Simulation summary

Crystal	Symmetry	Case	Theory	Remark	Result
AlHF/W(110) adsorption system	-	-	rev-vdW-DF2	-	net Bader charge of the adsorbate 0.15 e; ΔΦ_ads at an area of 1.14 nm² per adsorbate 0.47 eV; wavenumber of the stiffest harmonic adsorbate mode 1575 cm^-1
gaseous WCp	-	name: (cyclopentadienyl)tungsten	PBE0-D3(BJ)//ωB97X-D3(BJ)	a ground state's spin is unsure; a structure keeps a stray imaginary mode	relative electronic energy of the sextet (quartet = 0) 0.11 eV
lone rhodium adatom at an A step on Rh(111) whose edge has antimony in every second site	-	-	RPBE	the adatom is metastable, as it's lower once it enters or rearranges the surface; the added element's arrangement is assumed	energy change for attachment to the step from the lower terrace, relative to the terrace site -0.921 eV
Al_In with added H near the a-HfO2/a-In3GaZn2O8 interface	-	1.5 Å into the a-In3GaZn2O8 from interface 1	HISS	one site in one model; a metastable level in HSE06; the same calculation in HSE06 missed its lab check	ε(0/-1) − E_VBM, a-In3GaZn2O8 1.64 eV
amorphous InGaZnO4 of low density (5.24 g/cm³)	-	In atom (bonded to 5 O; 3.91 Å from the defect) at interstitial H (charge -1; as H on metal; nearest metals Zn at 1.8 Å, In at 1.9 Å, In at 2.8 Å, Ga at 2.8 Å and In at 3.1 Å)	HSE06 on r2SCAN geometries	such values missed their lab check, which had only other elements; a learned potential made the glass; usually not the lowest form at this charge	indium-115 quadrupolar coupling C_Q 272 MHz
gaseous Si(CH2SiMe3)Cl3	-	name: trichloro(trimethylsilylmethyl)silane	ωB97M-V//ωB97X-D3(BJ)	-	adiabatic electron affinity 0.29 eV
hexagonal GaN	-	sulfur replacing nitrogen next to a gallium-site vacancy, charge -2, atom: Ga with 3 N at 1.92 to 1.94 Å and 1 S at 2.25 Å, 2.3 Å from the defect	r2SCAN ΔSCF	such values missed their lab check, which had only other elements	Ga 2p core-level binding energy shift from the defect-free crystal -0.47 eV; initial-state contribution to the Ga 2p core-level shift relative to the perfect crystal -0.35 eV; ΔE_B(Ga 2p) due to final-state effects (vs. the pristine host) -0.12 eV
zinc blende GaAs	F-43m	arsenic-site vacancy, charge 0, spin 1/2, about Cs symmetry, nucleus: Ga with 3 As at 2.48 to 2.49 Å, with the most spin	PBEsol on HSE06 geometries	this charge is never the stable one	spin-up minus spin-down electron count in the atom's Voronoi cell 0.333 electrons
clean, flat fcc Cu(511) surface	-	minimal surface repeat unit	r2SCAN	not checked against measurements	probability of electron reflection into another band 0.00
Ni single atom + V_Se(top) in free-standing 1T-HfSe2 monolayer	-	-	HSE06+rVV10 on r2SCAN+rVV10 geometries	not checked against measurements	penetration barrier from above, relative to the landing site 0.97 eV; out-of-plane diffusion barrier across the sheet from the bottom side, from the landing site 0.92 eV
polar o-Hf0.5Zr0.5O2 with 6.25% of the cations replaced by Sc and 1.56% of the O sites left vacant as compensation	-	(111) thin film, in-plane biaxial strain -1%, one Hf15Zr15Sc2O63 quasirandom supercell, homogeneous ferroelectric switching along the Pbcm path in which O²⁻ penetrates the cation planes	HSE06 on r2SCAN+rVV10 geometries	-	calculated band gap E_g (at the transition state) 4.90 eV
reaction Si(OH)(g) → Si(g) + OH(g)	-	-	ωB97M-V//ωB97X-D3(BJ)	not checked against measurements	bond dissociation energy (BDE) at 0 K 5.10 eV
fluorinated β-Ga2O3(010), with 11.6 F per nm²	-	ligand transfer F* + SiCl4 → Cl* + SiFCl3, which hands Cl to a top Ga atom (originally bonded to 3 F and 2 O), 1.37 nm² cell	ωB97M-V//r2SCAN+rVV10	r2SCAN+rVV10 missed its lab check on barriers; the surface is metastable, as it has a lower form	activation energy from the adsorbed state 0.39 eV; transition-state energy vs. reactants at infinite separation -0.33 eV; barrier for the reverse step, starting from the adsorbed products 0.53 eV
Li–Ir pair (neutral atoms, isolated)	-	lowest electronic state found, head-on collision, vs. center-of-mass energy	scalar-relativistic r2SCAN	not checked against measurements; lacks spin-orbit coupling, which matters here	minimum internuclear distance at a collision energy of 1 eV 1.543 Å; minimum internuclear distance at a collision energy of 3 eV 1.415 Å; minimum internuclear distance at a collision energy of 10 eV 1.199 Å; minimum internuclear distance at a collision energy of 30 eV 0.971 Å; minimum internuclear distance at a collision energy of 100 eV 0.736 Å
α-quartz SiO2	P3_221	antimony replacing silicon, charge 0, spin 1/2, about C1 symmetry, nucleus: O with 1 Si at 1.62 Å and 1 Sb at 1.90 Å, 1.9 Å from the atom with the most spin	r2SCAN on HSE06 geometries	in a test radical the isotropic part was over 25% off the all-electron value	isotropic hyperfine parameter a for ¹⁷O -38.4 MHz; anisotropic part b of the ¹⁷O hyperfine interaction (A∥ = a_iso + 2b) -7.53 MHz
amorphous In-Ga-Zn oxide (In:Ga:Zn = 1:1:2)	-	Zn atom (bonded to 4 O; 3.83 Å from the defect) at interstitial H (charge -1; as a hydroxyl; nearest metals Zn at 2.3 Å, In at 2.5 Å, In at 2.8 Å, Zn at 2.8 Å and Ga at 3.1 Å)	LAK on r2SCAN geometries	such values missed their lab check; a learned potential made the glass; it may ionize in a larger cell; metals trap two of the electrons, and in HSE06 such forms are almost never as stable as charge +1; includes a lasting rearrangement of the glass	⁶⁷Zn quadrupolar coupling constant C_Q 23.4 MHz